DFT results

At the LAK on r²SCAN geometries level, an O atom (bonded to 1 In, 1 Ga and 2 Zn; 3.18 Å from the defect) at an O vacancy (charge +2; the missing O was bonded to 2 In and 2 Ga; nearest metals Ga at 2.2 Å, In at 2.3 Å, Ga at 2.3 Å, In at 2.7 Å and Zn at 3.0 Å) in InGaZnO4 with an amorphous structure (remark: such values missed their lab check; a learned potential made the glass; includes a lasting rearrangement of the glass) shows a quadrupole coupling C_Q of ¹⁷O of 2.95 MHz.
At the LAK on r²SCAN geometries level, an O atom (bonded to 2 Ga and 1 Zn; to 2 Ga and 2 Zn without the defect; 3.03 Å from the defect) at an O vacancy (charge 0; the missing O was bonded to 1 In, 2 Ga and 1 Zn; nearest metals In at 1.4 Å, Ga at 1.8 Å, Zn at 2.5 Å, Ga at 2.5 Å and Ga at 3.5 Å) in amorphous phase of In-Ga-Zn-O with 1:2:1 cation stoichiometry (remark: such values missed their lab check; a learned potential made the glass) shows a quadrupole coupling C_Q of ¹⁷O of 2.93 MHz.
At the LAK on r²SCAN geometries level, an O atom (bonded to 2 In and 1 Ga; to 3 In and 1 Ga without the defect; 2.48 Å from the defect) at an O vacancy (charge +2; the missing O was bonded to 3 In and 1 Ga; nearest metals In at 2.4 Å, In at 2.4 Å, In at 2.7 Å, Ga at 3.0 Å and Ga at 3.5 Å) in amorphous In-Ga oxide (In:Ga = 3:1) (remark: such values missed their lab check; a learned potential made the glass; includes a lasting rearrangement of the glass; the sign means little, as η is near 1) shows a quadrupole coupling C_Q of ¹⁷O of 4.24 MHz.
At the r²SCAN level, an O atom (bonded to 2 In and 2 Ga at 1.88 to 2.47 Å) in amorphous phase of In-Ga-Zn-O with 2:1:1 cation stoichiometry (pristine, quenched model 3) (remark: such values missed their lab check; a learned potential made the glass) shows a quadrupole coupling C_Q of ¹⁷O of -2.53 MHz and a field-gradient asymmetry η of 0.81.
According to LAK on r²SCAN geometries, an O atom (bonded to 1 In, 1 Ga and 2 Zn at 1.94 to 2.29 Å) in amorphous phase of In-Ga-Zn-O with 2:2:1 cation stoichiometry (pristine, quenched model 4) (remark: such values missed their lab check; a learned potential made the glass) has a quadrupole coupling C_Q of ¹⁷O of 2.72 MHz.
At the LAK on r²SCAN geometries level, an O atom (bonded to 3 Ga; 3.39 Å from the defect) at interstitial H (charge +1; as a hydroxyl; nearest metals Ga at 2.3 Å, Ga at 2.3 Å, Ga at 2.8 Å, Ga at 2.8 Å and Ga at 3.2 Å) in Ga2O3 with an amorphous structure (remark: such values missed their lab check; a learned potential made the glass; the sign means little, as η is near 1) shows a quadrupole coupling C_Q of ¹⁷O of -3.79 MHz.
At the r²SCAN with semicore states level, an O atom (bonded to 3 In and 1 Zn at 2.01 to 2.27 Å) in amorphous phase of In-Ga-Zn-O with 3:1:1 cation stoichiometry (pristine, quenched model 2) (remark: such values missed their lab check; a learned potential made the glass) shows a quadrupole coupling C_Q of ¹⁷O of -1.50 MHz.
According to r²SCAN, an O atom (bonded to 3 In and 1 Zn; 3.44 Å from the defect) at interstitial H (charge -1; as a hydroxyl; nearest metals In at 2.5 Å, In at 2.6 Å, In at 2.8 Å, In at 2.8 Å and Zn at 3.4 Å) in amorphous phase of In-Ga-Zn-O with 10:1:1 cation stoichiometry (remark: such values missed their lab check; a learned potential made the glass; it may ionize in a larger cell; metals trap two of the electrons, and in HSE06 such forms are almost never as stable as charge +1) has a quadrupole coupling C_Q of ¹⁷O of -2.91 MHz and a field-gradient asymmetry η of 0.81.
According to r²SCAN, an O atom (bonded to 1 Ga and 2 Zn; 2.92 Å from the defect) at interstitial H (charge -1; as a hydroxyl; nearest metals Zn at 2.5 Å, Zn at 2.5 Å, In at 2.6 Å, In at 2.9 Å and In at 3.0 Å) in amorphous In-Ga-Zn oxide (In:Ga:Zn = 4:2:3) (remark: such values missed their lab check; a learned potential made the glass; it may ionize in a larger cell; metals trap two of the electrons, and in HSE06 such forms are almost never as stable as charge +1) has a quadrupole coupling C_Q of ¹⁷O of 4.67 MHz and a field-gradient asymmetry η of 0.23.